## gaseous AlH(nPr), name: hydrido(propyl)aluminium
ωB97X-D3(BJ) results
distance from the aluminum centre to a ligand hydrogen atom: 1.609 Å
distance from the aluminum centre to a ligand carbon atom: 1.977 Å
C–Al–H angle: 116 degrees

## transition state of the gas-phase ligand exchange MoH2Cp2 + Al(CH3)3 → MoH(CH3)Cp2 + AlH(CH3)2, S = 0 pathway
ωB97X-D3(BJ) results
forming Al–H bond length: 1.63 Å
Mayer bond order of the forming Al-H bond: 0.68

## gaseous [AlH2F]2
PBE0-D3(BJ) results
central-atom-to-ligand Al-H distance: 1.570 Å
central-atom-to-ligand Al-F distance: 1.830 Å
IAO atomic charge at the Al center: 1.03 e
Bader charge of the central Al atom: 2.37 e
through-space distance between the two central atoms: 2.798 Å

## reactant complex of the gas-phase ligand exchange NbH3Cp2 + Al(CH3)3 → NbH2(CH3)Cp2 + AlH(CH3)2, spin multiplicity 1
ωB97X-D3(BJ) results
distance between the Al and H atoms that become bonded in the reaction: 1.80 Å
Mayer bond order for the aluminum–hydrogen bond established in the course of the reaction: 0.23

## gas-phase silylation TS for AlH(CH3)2 + SiH4 → Al(SiH3)(CH3)2 + H2, S = 0 pathway
ωB97X-D3(BJ) results
interatomic distance R(Al-H) of the cleaving bond: 1.73 Å
MBO(Al–H) for the breaking bond: 0.52
interatomic distance R(H-Si) of the cleaving bond: 1.90 Å
MBO(H–Si) for the breaking bond: 0.33
forming Al–Si bond length: 2.61 Å
Mayer bond order of the forming Al-Si bond: 0.52

## transition state for conversion of AlH(CH3)2 and CH3OH into Al(CH3O)(CH3)2 and H2 by homogeneous vapor-phase protonolysis, S = 0 pathway
ωB97X-D3(BJ) results
interatomic distance R(Al-H) of the cleaving bond: 1.80 Å
MBO(Al–H) for the breaking bond: 0.51
interatomic distance R(H-O) of the cleaving bond: 1.23 Å
MBO(H–O) for the breaking bond: 0.40
forming Al–O bond length: 1.87 Å
Mayer bond order of the forming Al-O bond: 0.64

## gaseous AlHCl2⁻, doublet, anion of: dichlorohydridoaluminium
ωB97X-D3(BJ) results
r(Al-H): 1.618 Å
distance from the aluminum centre to a ligand chlorine atom: 2.214 Å
θ_Cl-Al-Cl: 107 degrees
Cl–Al–H angle: 108 degrees